Simulation summary

formula  symmetry  case  theory  lattice thermal conductivity [W/(m K)]  isotopically pure lattice thermal conductivity [W/(m K)]  lattice thermal conductivity in 100 nm grains [W/(m K)]  lattice thermal diffusivity [mm²/s]  isochoric heat capacity [MJ/(m³ K)]  heat capacity weighted anharmonic linewidth percent of frequency  lab value
Ga2SSe2  Cc  temperature: 300 K  r2SCAN meta-GGA  6.2  6.3  3.3  4.0  1.57  0.91  -
yttrium scandate (YScO3)  Ibca  temperature: 300 K  r2SCAN meta-GGA  7.4  7.4  4.7  3.0  2.44  1.9  YScO3 (cubic sesquioxide, Ia-3): thermal conductivity = 4.1 W/(m K) (single crystal, undoped)